Calculated properties

When InI (indium(I) iodide) [Cmcm] is calculated with r²SCAN+rVV10, the bulk modulus is 19 GPa.